Simulation summary

Calculations on an O vacancy near the interface of Hf0.5Zr0.5O2/SiO2 on Si(001) (0.1 Å into the amorphous SiO2 from interface 2, the first interface of SiO2 with Hf0.5Zr0.5O2) with DFT (r2SCAN) (remark: one site in one model; shallow levels aren't counted) yield a thermodynamically stable charge state with the Fermi level at the Si valence band maximum of 2 e and an equilibrium charge state at EF = EC in Si of 0.00 e.

With DFT (r2SCAN), we obtain for oxygen vacancy near the interface of silicon (001) with Si4O5N2 (distance from interface 1 into the amorphous Si4O5N2: 4.7 Å) (remark: one site in one model; shallow levels aren't counted; the defect moves or rebonds away from this site; its rebonding leaves an atom further out short of a bond) a thermodynamically stable charge state with the Fermi level at the Si valence band maximum of 1 e and an equilibrium charge state at EF = EC in Si of 0.00 e.

Calculations on interstitial hydrogen near the interface between Si3N4 and Si(111) (on the a-Si3N4 side, 0.8 Å from interface 2, bonds: 1 N at charge +1, 1 Si at charge -1) with HISS (remark: one site in one model; shallow levels aren't counted; the H stays a proton, with its electrons on the stack's own atoms) yield a thermodynamically stable charge state with the Fermi level at the Si valence band maximum of 1 e and an equilibrium charge state at EF = EC in Si of -1 e.

With hybrid DFT (HSE06), we obtain for V_Si near the Si2N2O/Si(001) interface (5.2 Å into Si from interface 1, 4-fold Si-coordinated site) (remark: one site in one model; shallow levels aren't counted; a nearby site is lower; a lower state of another sort isn't counted) a thermodynamically stable charge state with the Fermi level at the Si valence band maximum of 0.00 e and an equilibrium charge state at EF = EC in Si of -1 e.